First-principles data

[PBE+U] lithium chromium nickel oxide Li5CrNi4O10 (R-3m): lattice constant a = 2.916 Å, lattice constant c = 71.87 Å
[PBEsol] Ba3HfZr2O9 (Cmmm): lattice constant a = 5.907 Å, lattice constant b = 17.72 Å, lattice constant c = 4.177 Å, density = 6.964 g/cm³, mean distance to the nearest neighbour = 2.259 Å, shortest distance from Hf to its first shell of neighbours = 2.079 Å
[r²SCAN] barium titanium tin oxide Ba3Ti2SnO9 (Cmmm): lattice constant a = 5.714 Å, lattice constant b = 17.14 Å, lattice constant c = 4.053 Å, density = 6.446 g/cm³, mean distance to the nearest neighbour = 2.157 Å, shortest distance from Ba to its first shell of neighbours = 2.776 Å
[PBEsol] tantalum zirconium niobium silicide TaZr2NbSi4 (Pmmm): lattice constant a = 3.707 Å, lattice constant b = 4.671 Å, lattice constant c = 7.598 Å, density = 7.176 g/cm³, mean distance to the nearest neighbour = 2.653 Å